DFT results

crystal & system & theory & remark & ΔE_onset (O K-edge XAS, relative to the same atom without the defect) [eV] & O K-edge XAS centroid shift vs. the same atom in the defect-free structure [eV] \\
\hline
amorphous InGaZnO4 with a low mass density of 5.24 g cm⁻³ & O atom (neighbours Ga at 1.81 Å (which has 4 O), In at 2.06 Å (5 O), In at 2.11 Å (6 O); 2.13 Å from the defect) at an O vacancy (charge +2; the missing O was bonded to 1 In, 1 Ga and 1 Zn; nearest metals Ga at 2.4 Å, In at 2.5 Å, Zn at 2.6 Å, Ga at 2.8 Å and Zn at 3.3 Å) & r2SCAN with a full core hole & such values missed their lab check; a learned potential made the glass & 0.70 & 0.00 \\